crystal, symmetry, case, method, remark, enthalpy relative to the P42/mnm phase [meV atom⁻¹]
orthorhombic CSe2, "Cmce, #64", at 3 GPa, GAM, doubtful: it includes the strain energy of another functional's geometry, -26.55